First-principles data

We ran LAK with a full core hole on r2SCAN geometries on an O atom (neighbours Ga at 1.85 Å (which has 4 O), Zn at 1.99 Å (4 O), In at 2.07 Å (5 O)) in low-density a-InGaZnO4 model with ρ = 4.75 g·cm⁻³ (undefected host, quenched structure no. 4, broadening width 1 eV, energies corrected to reproduce the experimental peak in ZnO) (remark: not checked against measurements; a learned potential made the glass) and found that its X-ray absorption cross-section σ at O K-edge peak 1 of 3 is 0.91 Mb, its maximum cross-section σ_max of O K-edge absorption peak 2 of 3 is 0.74 Mb and its oxygen K-edge X-ray absorption cross section at peak 3 of 3 is 0.74 Mb.